{"formula": "MnCoZn4", "sg": "P4/mmm", "case": "uniaxially strained by -3% along [100]", "xc": "PET-OMat-S (machine-learned potential)", "lowest zone-center optical phonon frequency (negative if imaginary) [cm⁻¹]": 69.75}